In the lab, GaP (F-43m) shows an ionisation energy of 5.86 eV. When the wurtzite gallium phosphide(11-20) surface [P6_3mc] (7.7 Å film) is calculated with HSE06@PBE, the ionization energy is 5.97 eV.
When a thin film exposing the (001) face of AlTaO4 (aluminum tantalate) (about 10 Å thick, with Te for the outermost O) is calculated with HSEsol, the ionization energy is 4.72 eV.
We ran HSE06@PBE on the alpha-quartz germanium dioxide(0001) surface (9.5 Å film) and found that its ionization energy is 9.59 eV.
We ran hybrid DFT (HSE06) on the O4 Si1 Sn1(110) surface [C222_1] (15.4 Å film) and found that its ionization energy is 9.55 eV.